According to r2SCAN+rVV10 with HSE06 band edges, the v_Rb defect in RbCdCl3 (Pnma) (remark: further charges may be stable) has an acceptor ionization energy (0/1-) of 1.61 eV and an E_CBM - E(0/1-) of 3.51 eV. According to r2SCAN with HSE06 band edges, interstitial C in HfO2 (Pca21) has an acceptor ionization energy (0/1-) of 3.62 eV, an E_CBM - E(0/1-) of 2.46 eV, an E(1-/2-) - E_VBM of 3.72 eV and an E_CBM - E(1-/2-) of 2.37 eV. According to r2SCAN+rVV10 with HSE06 band edges, the Sb_i defect in stibnite Sb2S3 (Pnma) has an E(3+/1+) - E_VBM of 0.91 eV, an E_CBM - E(3+/1+) of 0.92 eV, an E(1+/1-) - E_VBM of 1.31 eV and an E_CBM - E(1+/1-) of 0.52 eV. At the DD-RSH-CAM level, interstitial Al in AlN (P42/mnm) (remark: further charges may be stable) shows an E(3+/2+) - E_VBM of 4.42 eV, an E_CBM - E(3+/2+) of 1.72 eV, an E(2+/1+) - E_VBM of 4.46 eV, an E_CBM - E(2+/1+) of 1.67 eV, an E(1+/1-) - E_VBM of 5.35 eV and an E_CBM - E(1+/1-) of 0.78 eV.